At the LDA level, Rb<sub>2</sub>GeClBr<sub>5</sub> [No. 107] (biaxial ε<sub>∥</sub> = +2.4%, (001) plane) shows a theoretical lowest direct bandgap of 0.955 eV.
According to HSE06, HgTlN3O6 [R3] has a theoretical lowest direct bandgap of 3.660 eV.
According to sX-LDA, Sc<sub>3</sub>SbIn<sub>2</sub>F<sub>14</sub> [No. 44] has a theoretical lowest direct bandgap of 4.597 eV.
At the HSE06+D3(BJ) level, SnP [Cmc21] shows a theoretical lowest direct bandgap of 1.308 eV.
According to HSE06, Cd5Mg2Se2Te5 [R3m] has a theoretical lowest direct bandgap of 1.392 eV.
At the GGA-PBEsol level, Ti<sub>2</sub>ZrBa<sub>3</sub>O<sub>9</sub> [No. 25] shows a theoretical lowest direct bandgap of 2.494 eV.
At the HSE06 level, ordered CdSn<sub>2</sub>Se<sub>2.5</sub>Te<sub>0.5</sub> [No. 156] (with the lattice vectors of Pb<sub>2</sub>Sn<sub>4</sub>Se<sub>5</sub>Te) shows a theoretical lowest direct bandgap of 0.792 eV.
According to HSE06, RbAuS2 [Cmcm] has a theoretical lowest direct bandgap of 2.425 eV.
According to r²SCAN, ordered Ga<sub>0.8</sub>Al<sub>0.2</sub>As<sub>0.2</sub>P<sub>0.8</sub> [No. 44] (+6.75% shear deformation between [100] and [010]) has a theoretical lowest direct bandgap of 1.576 eV.
At the HSE06 level, ordered In<sub>0.625</sub>Ga<sub>0.375</sub>P<sub>0.5</sub>As<sub>0.5</sub> [No. 8] shows a theoretical lowest direct bandgap of 1.077 eV.
At the r2SCAN+rVV10 level, CSe<sub>2</sub> (carbon diselenide) [No. 205] shows a theoretical lowest direct bandgap of 2.688 eV.
According to HSE06, AlY<sub>3</sub>Te<sub>6</sub> [No. 148] has a theoretical lowest direct bandgap of 1.745 eV.
According to evGW@r2SCAN, ScGe<sub>2</sub>SbTe<sub>5</sub> [No. 156] has a theoretical lowest direct bandgap of 0.638 eV.
According to r²SCAN, Zn<sub>3</sub>SeTe<sub>2</sub> [No. 21] (biaxial ε<sub>∥</sub> = +1.5%, (001) plane) has a theoretical lowest direct bandgap of 0.670 eV.
According to PBEsol0, Sb6MoO12 [R-3] has a theoretical lowest direct bandgap of 3.653 eV, a Hill-averaged shear modulus G<sub>H</sub> of 14.78 GPa, a modulus of elasticity (Hill average) of 37.28 GPa, a C11 of 36.77 GPa, a C12 of 15.46 GPa and a C13 of 9.72 GPa.
According to sX-LDA, Na2InGaTe4 [Amm2] has a theoretical lowest direct bandgap of 0.756 eV.
According to HSE06+D3, ordered Zr<sub>0.5</sub>Ti<sub>0.5</sub>SeHBr [No. 160] (under biaxial strain of -2.25% in the (0001) plane, other dimensions fixed) has a theoretical lowest direct bandgap of 2.231 eV, a strain energy of 12.55 meV per atom and an average in-plane normal stress (+ tensile, − compressive) of -5.042 GPa.
According to DD-r2SCANH, C<sub>3</sub>H<sub>20</sub>Cl<sub>2</sub>N<sub>2</sub>O<sub>5</sub>Pt [No. 2] (pressurized to 1 GPa) has a theoretical lowest direct bandgap of 5.650 eV.
At the MS1 level, alpha-tetrathiafulvalene (C<sub>6</sub>H<sub>4</sub>S<sub>4</sub>) [No. 14] shows a theoretical lowest direct bandgap of 1.742 eV.
According to LDA, K<sub>2</sub>MgSiTeSe<sub>3</sub> [No. 8] (with the lattice vectors of MgTl<sub>2</sub>SiTeSe<sub>3</sub>) has a theoretical lowest direct bandgap of 2.296 eV.
At the HSE06+D3(BJ) level, As6S2Te7 [C2/m] (on the lattice of Sb6S2Te7) shows a theoretical lowest direct bandgap of 0.439 eV.
At the HSEsol level, ordered Al<sub>0.75</sub>In<sub>0.25</sub>SF [No. 156] shows a theoretical lowest direct bandgap of 4.647 eV and a m<sub>h</sub>* (harmonic average over directions) of 2.180 mₑ.
At the HSE06+D3(BJ) level, NbAgS<sub>3</sub> [No. 11] shows a theoretical lowest direct bandgap of 0.649 eV.
At the HSE06 level, KNbO3 [Pm-3m] shows a theoretical lowest direct bandgap of 3.557 eV and a median optical transition energy of 7.277 eV.
At the HSE12s level, SrAl<sub>2</sub>S<sub>4</sub> (strontium thioaluminate) [No. 97] shows a theoretical lowest direct bandgap of 5.042 eV.
According to GW (G0W0@r2SCAN), AlSiO<sub>3</sub> [No. 162] (biaxial ε<sub>∥</sub> = +0.5%, (0001) plane) has a theoretical lowest direct bandgap of 8.449 eV.
At the r²SCAN level, PbZnSnS3 [P3m1] (on the lattice of PbCdSnS3) shows a theoretical lowest direct bandgap of 0.725 eV.
At the HSE06 level, Sn<sub>3</sub>In<sub>3</sub>SrBa<sub>2</sub>H<sub>3</sub> [No. 146] shows a theoretical lowest direct bandgap of 0.985 eV and a median optical transition energy of 2.962 eV.
According to r²SCAN, Al<sub>4</sub>InP<sub>4</sub>N [No. 44] has a theoretical lowest direct bandgap of 1.379 eV.
According to HSE12, MgP<sub>2</sub>O<sub>6</sub> (magnesium metaphosphate) [No. 162] (with the lattice vectors of MgAs<sub>2</sub>O<sub>6</sub>) has a theoretical lowest direct bandgap of 6.519 eV.
At the mBJ level, Mg<sub>2</sub>Cd<sub>4</sub>SeTe<sub>5</sub> [No. 8] (with the lattice vectors of Hg<sub>4</sub>Mg<sub>2</sub>SeTe<sub>5</sub>) shows a theoretical lowest direct bandgap of 2.072 eV.
According to r2SCAN+D3(BJ), ordered Rb<sub>1.5</sub>Na<sub>0.5</sub>AuAs [No. 6] has a theoretical lowest direct bandgap of 1.137 eV.